First-principles data

| Formula | Symmetry | Case | Method | Result |
|---|---|---|---|---|
| Cs₂SrF₄ | #139 | +1% biaxial strain in the (001) plane, other dimensions held | r²SCAN+rVV10+SOC | energy relative to the unstrained cell 1.281 meV/atom; mean in-plane stress, positive in tension 0.857 GPa |
| Nb₂Ru | #164 | at 2 GPa | HISS | density of states within about 0.2 eV of the Fermi level 0.283 states/eV per atom |